With rev-vdW-DF2, we obtain for TaCl₅ adsorbed on the C₂H₅-precovered Al-terminated Al₃Ta(110) surface (5.0 C₂H₅/nm²) (1.4 nm² surface supercell) (remark: this method missed its lab check on clean surfaces) an adsorption energy (negative if bound) of -0.42 eV.
Calculations on ZnSe (F-43m) with Br on 6.25% of the Se sites (1.4×10²¹ cm⁻³) (periodic array of neutral dopants, at the undoped r2SCAN lattice, no spin-orbit coupling) with DFT (r2SCAN) (remark: not checked against measurements) yield a dopant scattering potential for electrons (rms matrix element times cell volume, between states 1.11 Å⁻¹ apart and 1.25 eV from the band edge) of 24 eV Å³.
With ωB97X-D3(BJ), we obtain for the transition state of the gas-phase ligand exchange Ta((CH3)3CN)(N(CH3)2)3 + SiH2Cl2 → Ta((CH3)3CN)(N(CH3)2)2Cl + SiH2ClN(CH3)2 (2-step reaction in the singlet state, step 2) a Ta-N distance (bond that the reaction breaks) of 2.30 Å, a Ta-N Mayer bond order (bond that the reaction breaks) of 0.42, a Si-Cl distance (bond that the reaction breaks) of 2.33 Å, a Si-Cl Mayer bond order (bond that the reaction breaks) of 0.67, a Ta-Cl distance (bond that the reaction forms) of 2.61 Å and a Ta-Cl Mayer bond order (bond that the reaction forms) of 0.49.
With DFT (r2SCAN), we obtain for interstitial O near the interface of amorphous Al2O3 on amorphous In3GaZn2O8 (2.2 Å into the amorphous Al2O3 from interface 1, bonded to 1 Al + 1 In + 1 O at charge +2, bonded to 2 Al + 1 In at charge -2) (remark: one site in one model; shallow levels aren't counted) a stable charge with the Fermi level at the VBM of amorphous In3GaZn2O8 of 1 e and a stable charge with the Fermi level at the CBM of amorphous In3GaZn2O8 of -1 e.
Calculations on NiAl (CsCl prototype), Σ3 (111)[11̄0] symmetric tilt grain boundary, Mg on Al site (area per solute atom of 0.57 nm²) with DFT (PBEsol) (remark: not checked against measurements; the fracture surfaces are metastable) yield a Rice-Wang change in the work of separation per solute atom (negative if embrittling) (solute at its most stable site on either fracture surface) of -0.80 eV.
With collision-limit rate theory on ωB97M-V//ωB97X-D3(BJ), we obtain for gas-phase ligand exchange between AlF₃ and Ga(CH₃)₃ to form Al(CH₃)F₂ and Ga(CH₃)₂F (remark: not checked against measurements; no saddle was found, and the real rate may be far lower; the pair may be trapped as a complex) a log10 of an upper bound on the rate constant in cm³ molecule⁻¹ s⁻¹ (100 °C, high-pressure limit) of -12.7, a log10 of an upper bound on the rate constant in cm³ molecule⁻¹ s⁻¹ (200 °C, high-pressure limit) of -11.7, a log10 of an upper bound on the rate constant in cm³ molecule⁻¹ s⁻¹ (300 °C, high-pressure limit) of -11.1 and a log10 of an upper bound on the rate constant in cm³ molecule⁻¹ s⁻¹ (400 °C, high-pressure limit) of -10.7.
Calculations on polar o-HfO₂ with 12.5% of the cations replaced by La, placed by filling adjacent cation planes normal to its b axis in turn, and 3.12% of the O sites vacant for compensation (unclamped Hf₂₈La₄O₆₂ supercell, homogeneous polarization inversion that interconverts the polar and nonpolar layers) with r2SCAN+rVV10 yield a mean travel of the anions relative to the cations of 0.464 Å and an effective charge of an anion over its travel of -1.94 e.
With rev-vdW-DF2, we obtain for the reaction SiClI3* → SiClI2* + I* on Mo/Si-terminated tetragonal MoSi2(110) (remark: the barrier may be too low, as DFT didn't follow the whole path) a Si-I distance in the transition state (breaking bond) of 3.80 Å, a magnitude of the transition state's imaginary frequency (rigid slab) of 40 cm-1, a net Bader charge on the adsorbate in the transition state of -0.69 e and a zero-point correction to the forward barrier of 0.00 eV.
Calculations on the aqueous cleavage of the Si-O bond of SiF3-OSi(OH)3 (a cluster model of SiO2) by water (4 further explicit waters, in pure water, associative path) with PBE0-D3(BJ)/SMD//B3LYP-D4 (remark: this method missed its lab check) yield a Gibbs energy of the reactant complex relative to the separated reactants (25 °C) of 9.1 kJ/mol, a Gibbs energy of the first intermediate relative to the separated reactants (adduct, 25 °C) of 4.7 kJ/mol, a Gibbs energy of the second transition state relative to the separated reactants (H transfer, 25 °C) of 6.8 kJ/mol, a Gibbs energy of the second intermediate relative to the separated reactants (adduct, 25 °C) of -1.3 kJ/mol, a Gibbs energy of the third transition state relative to the separated reactants (H transfer, 25 °C) of 24.8 kJ/mol and a Gibbs energy of the third intermediate relative to the separated reactants (adduct, 25 °C) of 20.5 kJ/mol.
Calculations on wurtzite GaN with Sr on 4.17% of the cation sites and Zr on 4.17% of the cation sites (stress-free, one quasi-random Ga44Sr2Zr2N48 cell, uniform polarization reversal through the layered hexagonal structure) with DFT (LDA) (remark: not checked against measurements) yield a switching barrier of 418.4 meV per formula unit, an energy of the reversed state relative to the start, with the dopants left in place of 6.8 meV per formula unit and a spontaneous polarization (half the charge switched along c) of 130.9 μC/cm².
With DFT (r2SCAN), we obtain for the C_O–Kᵢ pair in low quartz (silica) (μ_tot(q = +1) = 2 μB, μ_tot(q = 0) = 1 μB, q = +1 in a metastable atomic configuration) (remark: this method missed its lab check) a transition level above valence band (+1/0) of 1.30 eV and a transition level below conduction band (+1/0) of 5.30 eV.
With r2SCAN on HSE06 geometries, we obtain for C on O's site next to Y on Hf's site in HfO2 [Pca21] (charge 0, spin 1/2, on the O site with 4 Hf at a mean 2.18 Å, about C1 symmetry, nucleus: O with 2 Hf at 1.99 to 2.11 Å and 1 Y at 2.26 Å, 2.62 Å from the atom with the most spin) (remark: the electron may be partly the host's own; in a test radical the isotropic part was over 25% off the all-electron value) an isotropic ¹⁷O hyperfine coupling a of -20.7 MHz and an axial ¹⁷O hyperfine coupling b (A∥ = a + 2b) of -5.81 MHz.
Calculations on TiF₄/SiH₂I₂ thermal ALD of Ti₅Si₃ (TiF₄ dosed first) on Si/Ti-terminated Ti₅Si₃(0001) (doses: 10 Pa for 2 s then 100 Pa for 10 s, with 5 s purges) with a mean-field microkinetic model on optB88-vdW//rev-vdW-DF2 (worse than guessing on published processes) (remark: this model missed its lab check; some by-products' volatility is assumed; no growth of Ti5Si3, with solid TiF3 favoured; that may be false, as this functional puts deposition too far uphill) yield a net Si growth per cycle (100 °C) of 0.00 atoms/nm² and a net Ti growth per cycle (100 °C) of 0.00 atoms/nm².
Calculations on reacted Zr(NMe2)4 (split into C4H12F2N2Zr (with F2 from the slab, with no bond to the surface) and 2 × C2H6N (on Si)) on F-covered Si(100)-p(2×1) with all dimers doubly occupied (one F per dimer Si) (adsorbed at an areal density of 0.85/nm²) with r2SCAN on r2SCAN+rVV10 geometries (remark: other products may be lower) yield a shift of the vacuum level by the adsorbate (relative to the adsorbate-free surface) of -1.06 eV.
Calculations on the C_Al–C_Al pair in corundum (aluminum oxide) (charge -2, Ci symmetry, atom: the other of the defect's two C, with 1 C and 2 O as neighbours) with DFT (r2SCAN) yield a single-atom (Einstein) wavenumber (stiffest axis, with all other atoms held) of 1503 cm-1, a single-atom (Einstein) wavenumber (middle axis, with all other atoms held) of 1135 cm-1 and a single-atom (Einstein) wavenumber (softest axis, with all other atoms held) of 522 cm-1.
Calculations on a near-interface Si vacancy bearing 3 H atoms in the Si₃N₄/Si(001) stack (Si side of interface 1, d = 1.2 Å) with DFT (r2SCAN) (remark: one site in one model; this method missed its lab check) yield a Si-H bond length (charge state 0) of 1.488 Å, a harmonic Si-H stretch wavenumber (charge state 0) of 2174 cm-1, an anharmonic Si-H stretch wavenumber (charge state 0) of 2094 cm-1, a harmonic Si-D stretch wavenumber (charge state 0) of 1564 cm-1 and an anharmonic Si-D stretch wavenumber (charge state 0) of 1523 cm-1.
With HSE06 ΔSCF on r2SCAN+rVV10 geometries, we obtain for an N atom (bonded to 2 C and Si, and to Ti of the surface; one of 2 alike) of intact adsorbed SiMe2(NMe2)2 on pristine anatase TiO₂(101) (adsorbed at an areal density of 0.86/nm²) (remark: not checked against measurements) a core-level N 1s binding-energy shift (relative to N bonded to 2 C and Si in gaseous SiMe2(NMe2)2) of 1.04 eV.
Calculations on atomic I adsorbed on Ir(111) precovered with 13.6 F per nm² (1.03 nm² cell) with RPBE//rev-vdW-DF2 (remark: the same calculation in rev-vdW-DF2 missed its lab check on clean surfaces) yield an adsorption energy (negative if bound) of -1.73 eV and a change in adsorption energy from the clean surface (positive if weaker) of 0.64 eV.
Calculations on hexagonal palladium silicide (Pd₂Si) [P6̄2m] (structure type Fe₂P, shear plane (112̄0), shear direction [0001], other σ_ij = 0) with DFT (r2SCAN) (remark: this method missed its lab check) yield an ideal shear strength (first peak of the true stress) of 11.8 GPa and a ratio of the ideal strength to the shear modulus of 0.114.
With hybrid DFT (HSE06), we obtain for Bi on Zn's site in MgZn3Se4 [P-43m] (an ordered alloy, with the pure elements as reservoirs) (remark: a lower state may be missing; not checked against measurements) a formation energy with Fermi level in mid gap of 2.28 eV, a most stable charge with Fermi level in mid gap of 1 e, a formation energy with Fermi level at valence band top (charge +2) of 0.95 eV, a formation energy with Fermi level at valence band top (charge +1) of 0.96 eV, a formation energy with Fermi level at valence band top (charge 0) of 3.14 eV and a formation energy with Fermi level at valence band top (charge -1) of 5.74 eV.
With DFT (r2SCAN), we obtain for C on Si's site next to vanadium (V, which isn't a vacancy) on Si's site in 4H-SiC [P63mc] (4H polytype, charge +1, Cs symmetry, local vibrational mode: the 4th highest of 6 found about its light atoms, mostly of atoms other than the defect's C, in a phonon gap) (remark: its lab check passed, but had no case like this; the defect has a further local mode, which wasn't calculated) an isotope shift of the harmonic wavenumber (¹³C in place of ¹²C at a C 1.67 Å from the defect's C) of -9.7 cm-1.
Calculations on gas-phase ligand exchange between YCl₃ and SiH(CH₃)₃ to form YHCl₂ and SiCl(CH₃)₃ with ωB97X-D3(BJ) yield a reaction entropy at 298 K and 1 bar of 11.9 J/(mol K) and a zero-point contribution to the reaction enthalpy of -7.6 kJ/mol.
Calculations on an unsupported 6-cation-layer slab model of the rutile (P42/mnm) GeO₂ (110) surface (2x1 cell, bare film, Y-doped at 2 Ge sites with 1 O vacancy, cell area 36 Å², dopants in the 2nd cation layer) with r2SCAN+rVV10 (remark: not checked against measurements; the k-mesh can miss a band edge) yield an ionisation energy (face near the dopants) of 7.70 eV, an ionisation energy (far face) of 8.17 eV, an electron affinity (face near the dopants) of 5.75 eV, an electron affinity (far face) of 6.21 eV and a computed band gap (counting any surface states) of 1.95 eV.
Calculations on a recoil event initiated on the nitrogen sublattice of cubic boron nitride (BN) [F4̄3m] (PKA bonded to 4 B, 184-atom supercell, T = 0 K, recoil about 3° off [111] and 68° from the direction to a bonded neighbor, impact parameter 0.2 Å with the B atom 4.7 Å ahead) with r2SCAN molecular dynamics (remark: not checked against measurements; from the kinematics of one head-on collision with a free atom) yield a minimum Xe ion energy to give the threshold recoil (for any lasting damage) of 89.3 eV and a minimum electron energy to give the threshold recoil (for any lasting damage) of 170 keV.
Calculations on a C atom (in C4F2; bonded to F and 2 C, and to Ta of the surface) of reacted hexafluorobutadiene (split into 4 × F (on Ta) and C4F2 (on Ta)) on Ta(110) (clean surface) (adsorbed at an areal density of 0.81/nm²) with r2SCAN ΔSCF on r2SCAN+rVV10 geometries (remark: not checked against measurements; other products may be lower) yield a core-level C 1s binding-energy shift (relative to C bonded to 2 C and F in gaseous C4F6, after adding the adsorbate-free surface's work function) of -3.28 eV, an initial-state part of the C 1s shift (relative to C bonded to 2 C and F in gaseous C4F6, after adding the adsorbate-free surface's work function) of 0.52 eV and a final-state (screening) part of the C 1s shift (relative to C bonded to 2 C and F in gaseous C4F6, after adding the adsorbate-free surface's work function) of -3.80 eV.
Calculations on an O atom (bonded to 3 In and 1 Zn; 2.68 Å from the defect) at an O vacancy (charge +2; the missing O was bonded to 4 In; nearest metals In at 2.1 Å, In at 2.3 Å, In at 2.5 Å, In at 2.6 Å and In at 3.3 Å) in amorphous InZnO_x (In/Zn = 2/1) with DFT (r2SCAN) (remark: such values missed their lab check; a learned potential made the glass) yield a quadrupole coupling C_Q of ¹⁷O of 4.76 MHz and a field-gradient asymmetry η of 0.30.
With rev-vdW-DF2, we obtain for the reaction SiH2OCH3* → SiHOCH3* + H* on Si-terminated HfSi(210) (axes b < c < a) a Si-H distance in the transition state (breaking bond) of 2.08 Å, a magnitude of the transition state's imaginary frequency (rigid slab) of 753 cm-1, a net Bader charge on the adsorbate in the transition state of -0.67 e and a zero-point correction to the forward barrier of -0.10 eV.
With DFT (r2SCAN), we obtain for a Zn atom (bonded to 4 O; 3.10 Å from the defect) at an O vacancy (charge 0; the missing O was bonded to 2 Ga and 1 Zn; nearest metals Ga at 1.3 Å, Ga at 1.5 Å, Zn at 2.6 Å, Zn at 3.1 Å and Zn at 3.1 Å) in amorphous GaZnO_x (Ga/Zn = 1/5) (remark: not checked against measurements; a learned potential made the glass; with the core hole its sign may differ) an initial-state Zn 1s binding-energy shift (relative to its element's mean in the defect-free film) of -0.51 eV and an initial-state Zn 1s binding-energy shift (relative to the same atom without the defect) of -0.11 eV.
With HSE06-D3(BJ)//r2SCAN+rVV10, we obtain for the ligand transfer F* + SiBr4 → Br* + SiFBr3, which hands Br to a top Mg atom (originally bonded to 5 F) on (110) surface of MgF₂ (surface unit cell of 1.58 nm²) (remark: r2SCAN+rVV10 missed its lab check on barriers; a more strongly bound state lies off this path) an overall barrier (largest rise from any state to a later one, desorption included) of 0.73 eV.
Calculations on gaseous As(NEtMe)2 (name: bis(ethylmethylamido)arsenic) with ωB97M-V//ωB97X-D3(BJ) (remark: not checked against measurements) yield an adiabatic ionization energy of 5.71 eV.
Calculations on an ordered alloy with tin at a site fraction x = 1/8 on the indium sublattice of indium phosphide (InP) [F4̄3m] (modeled as electrically neutral In₇SnP₈ in a F4̄3m cell) with DFT (r2SCAN) (remark: good to about 1 Å³) yield a volume change per Sn atom (from the pure host) of 7.6 Å³.
With B3LYP-D4/C-PCM, we obtain for the first transition state in the aqueous cleavage of the Si-Cl bond of Si(SiH3)3-Cl (a cluster model of silicon after a halogen's etch) by water (4 further explicit waters, in pure water, associative path; at this point: Si-O forms) a Si-Cl distance (bond to the leaving group) of 2.321 Å, a magnitude of the imaginary frequency of 40 cm-1, a Si-O distance (forming bond) of 2.187 Å and an angle between the forming bond and the bond to the leaving group of 178 degrees.